When a free-standing [0001] nanowire (d = 0.74 nm) of rhenium in P63/mmc (13 atoms per unit cell) is calculated with r²SCAN (remark: magnetic here, unlike the bulk, perhaps spuriously), the density of states at the Fermi level is 0.777 states/(eV atom). We ran r2SCAN on PBEsol geometries on amorphous solid Ta48N12O40 (amorphized by a melt-quench cycle) (remark: not fully relaxed; a learned potential made the glass) and found that its N(EF) is 0.26 states/(eV atom). We ran PBEsol on rescaled r2SCAN geometries on a freestanding 1.75-nm-thick (001)-oriented thin film of dinickel silicide in Pnma (30 atomic layers thick, Ni surface and Si subsurface layers on each side, 0.64 Å apart before relaxation) and found that its density of states at the Fermi level is 0.495 states/(eV atom). We ran r2SCAN on PBEsol geometries on randomly placed Zn atoms on Al sites in Al3Sc in Pm-3m (5.8 per 100 lattice sites, or 8% of the Al sites) and found that its density of states at the Fermi level is 0.30 states/(eV atom).